First-principles data

## monoclinic Nb5Ti2 (C2/m)
DFT-PBE results
shortest distance from Nb to its first shell of neighbours: 2.785 Å
longest distance from Nb to its first shell of neighbours: 3.407 Å

## monoclinic NbTa2Se2Te4 (Cm)
PBE+D3(BJ) results
shortest distance from Nb to its first shell of neighbours: 2.555 Å
longest distance from Nb to its first shell of neighbours: 3.168 Å

## monoclinic NbTi2ZrSi8 (Pm)
DFT-r2SCAN results
shortest distance from Nb to its first shell of neighbours: 2.650 Å
longest distance from Nb to its first shell of neighbours: 2.910 Å

## monoclinic V2Nb3TaC3 (Cm)
DFT-PBEsol results
shortest distance from Nb to its first shell of neighbours: 2.133 Å
longest distance from Nb to its first shell of neighbours: 2.215 Å

## baddeleyite-type NbNO
DFT-PBEsol results
shortest distance from Nb to its first shell of neighbours: 1.986 Å
longest distance from Nb to its first shell of neighbours: 2.170 Å

## tetragonal NbAlSr2O6 (P4/mmm), -1.6% isotropic strain within the (001) plane
DFT (LDA) results
remark: doubtful
shortest distance from Nb to its first shell of neighbours: 1.913 Å
longest distance from Nb to its first shell of neighbours: 1.954 Å

## TaNbO5 (P2/m)
DFT-PBE results
shortest distance from Nb to its first shell of neighbours: 1.809 Å
longest distance from Nb to its first shell of neighbours: 2.082 Å

## monoclinic ordered NbAs0.5P0.5 (Cm)
DFT-PBE results
shortest distance from Nb to its first shell of neighbours: 2.531 Å
longest distance from Nb to its first shell of neighbours: 2.643 Å

## monoclinic NbTaY2O8 (C2)
DFT-PBE results
shortest distance from Nb to its first shell of neighbours: 1.846 Å
longest distance from Nb to its first shell of neighbours: 1.936 Å

## monoclinic ordered Ta0.5Nb0.5P (C2)
DFT-PBE results
shortest distance from Nb to its first shell of neighbours: 2.536 Å
longest distance from Nb to its first shell of neighbours: 2.548 Å

## monoclinic Nb2YLaO8 (C2)
DFT-PBE results
shortest distance from Nb to its first shell of neighbours: 1.858 Å
longest distance from Nb to its first shell of neighbours: 1.911 Å

## monoclinic Nb2LiKO6 (C2)
DFT-r2SCAN results
shortest distance from Nb to its first shell of neighbours: 1.935 Å
longest distance from Nb to its first shell of neighbours: 2.070 Å

## monoclinic WNbGe2Si2 (Cm)
DFT-PBEsol results
shortest distance from Nb to its first shell of neighbours: 2.682 Å
longest distance from Nb to its first shell of neighbours: 2.770 Å

## monoclinic VNbO5 (Cc)
DFT-PBE results
shortest distance from Nb to its first shell of neighbours: 1.826 Å
longest distance from Nb to its first shell of neighbours: 2.209 Å

## monoclinic Nb2TaP3 (Cm)
DFT-PBEsol results
shortest distance from Nb to its first shell of neighbours: 2.514 Å
longest distance from Nb to its first shell of neighbours: 2.524 Å

## monoclinic CrNb2Se4 (C2/m)
DFT-PBEsol results
remark: doubtful
shortest distance from Nb to its first shell of neighbours: 2.555 Å
longest distance from Nb to its first shell of neighbours: 2.899 Å

## monoclinic ordered Nb0.25Ta0.75P (Pm)
DFT-PBE results
shortest distance from Nb to its first shell of neighbours: 2.498 Å
longest distance from Nb to its first shell of neighbours: 2.695 Å

## Nb8CN7 (C2/m)
DFT-r2SCAN results
shortest distance from Nb to its first shell of neighbours: 2.201 Å
longest distance from Nb to its first shell of neighbours: 2.226 Å

## monoclinic NbTa3Hf2C6 (Pm)
DFT-r2SCAN results
shortest distance from Nb to its first shell of neighbours: 2.247 Å
longest distance from Nb to its first shell of neighbours: 2.266 Å

## monoclinic Nb2TiHfSi4 (Pm)
DFT-r2SCAN results
shortest distance from Nb to its first shell of neighbours: 2.594 Å
longest distance from Nb to its first shell of neighbours: 2.815 Å

## monoclinic W5Nb2 (C2/m)
DFT-PBEsol results
shortest distance from Nb to its first shell of neighbours: 2.751 Å
longest distance from Nb to its first shell of neighbours: 2.775 Å

## monoclinic MoNbN2 (Cm)
DFT-PBEsol results
shortest distance from Nb to its first shell of neighbours: 2.172 Å
longest distance from Nb to its first shell of neighbours: 2.227 Å

## monoclinic Ti3NbSi3Ge (Pm)
DFT-PBEsol results
shortest distance from Nb to its first shell of neighbours: 2.582 Å
longest distance from Nb to its first shell of neighbours: 2.968 Å

## monoclinic NbTaSb2O10 (Pm)
DFT-PBEsol results
shortest distance from Nb to its first shell of neighbours: 1.851 Å
longest distance from Nb to its first shell of neighbours: 2.236 Å